Computed values

Compound; Symmetry; Case; Theory; Remark; Result
CaGa₂Ni(001) slab; Cmcm; 10.3 Å thick; PBEsol; -; mean density of states in a window of roughly ±0.2 eV centred on E_F 0.534 states/eV per atom
Pd₅Zn₄Zr(110) slab; P4/mmm; 8.5 Å thick; r2SCAN; doubtful; mean density of states in a window of roughly ±0.2 eV centred on E_F 0.493 states/eV per atom
Se₃Sn₂; R3̄m; free-standing 2D crystal, 2 monolayers; HISS; -; mean density of states in a window of roughly ±0.2 eV centred on E_F 0.268 states/eV per atom
Pd2Ni; Immm; (110) surface, 10.8 Å film; r2SCAN; -; "mean density of states in a window of roughly ±0.2 eV centred on E_F 0.793 states/eV per atom; degree of spin polarisation around E_F -65.57 %; largest local magnetic moment (spin contribution) 1.195 μB"
Ti3W4; -; (0001) film, about 13 Å thick ({111} on the underlying cubic axes), with Re for the outermost W; PBEsol; -; mean density of states in a window of roughly ±0.2 eV centred on E_F 1.097 states/eV per atom
Rh₅Zn; P4/mmm; -; HSE12s; -; mean density of states in a window of roughly ±0.2 eV centred on E_F 0.767 states/eV per atom
TaGe2; P6222; (0001) surface, 9.0 Å film; PBEsol; -; mean density of states in a window of roughly ±0.2 eV centred on E_F 0.848 states/eV per atom
MgPd2Ga; Fm-3m; -; LDA; -; "mean density of states in a window of roughly ±0.2 eV centred on E_F 0.398 states/eV per atom; average Fermi velocity 8.612 10⁵ m/s"